Computed values

Q: What does r²SCAN+U give for RaNiO$_2$ (Cmcm)?
A: The atomic volume is 18.4 Å^3/atom.

Q: What does r²SCAN+U give for Ba$_8$Mn$_{13}$Pt$_3$O$_{40}$ (P2/m)?
A: The atomic volume is 13.1 Å^3/atom.